First-principles data

crystal; case; functional; remark; highest harmonic vibrational frequency of the defect atoms (host fixed) [cm^-1]; net Bader charge of that chlorine atom [e]
Cl_O in low-density a-InGaZnO4 (5.24 g/cm³); charge -1, as a chloride ion, with two electrons trapped near it, with Cl bonded to Zn at 2.33 Å, In at 2.73 Å; r²SCAN; "a learned potential made the glass; in a larger cell the conduction band may take its electrons; the ion has left its site, so it's more like an interstitial near a neutral vacancy"; 255; -0.70